{"compound": "Al(CH3)3 on the (321) surface of molybdenum precovered with 3.0 (CH3)3CN species per nm²", "system": "1.67 nm² cell", "method": "RPBE//rev-vdW-DF2", "remark": "the same calculation in rev-vdW-DF2 missed its lab check on clean surfaces; it may split as it lands; the layer has a lower arrangement that the search missed; the search may have missed a lower arrangement of the layer", "adsorption energy (negative if bound) [eV]": 0.56}
{"compound": "transition state of the gas-phase protolysis Ir(EtCp)(CO)2 + HCl → IrCl(CO)2 + EtCpH", "system": "singlet path; EtCpH: 1-ethylcyclopentadiene", "method": "ωB97X-D3(BJ)", "H-C distance (forming bond) [Å]": 1.28, "H-C Mayer bond order (forming bond)": 0.57}
{"compound": "Cu diffusion along the coincidence interface of Ru(0001) with TiN(001)", "system": "matched at 16:11 surface cells, rotated by 4.3°, TiN strained by 3.1% and -0.2%", "method": "DFT-r2SCAN", "remark": "this method missed its lab check; an idealized interface", "energy of the substitutional Cu above the most stable state of Cu there [eV]": 0.00, "energy of the pair of substitutional Cu and a vacancy on Ru sites above the most stable state of Cu there [eV]": 0.46}
{"compound": "clean AlN(10-10)", "system": "surface N atom (bonded to 2 Al, and to Mo of the adsorbate; 0.2 Å above the adsorbate-free surface's top heavy atom) beside reacted MoF6 (split into F4Mo (on Al and N) and 2 × F (on Al)), coverage 1.08 per nm²", "method": "r²SCAN ΔSCF on r²SCAN+rVV10 geometries", "remark": "its lab check passed, but had no case like this; other products may be lower; less sure, as electrons probably drifted into a level that the hole pulls down", "core-level N 1s binding energy (from the vacuum level of the adsorbate-free surface, calibrated to one measured line) [eV]": 402.94, "core-level N 1s binding-energy shift (relative to the substrate's own line) [eV]": 1.83, "final-state (screening) part of the N 1s shift (relative to the substrate's own line) [eV]": -0.73}